Calculated properties

Within PET-OMAD-S (machine-learned potential), the (010) surface of Ta2O5 in Cmmm (13.0 Å film) is found to have a surface energy of 0.8 J/m2.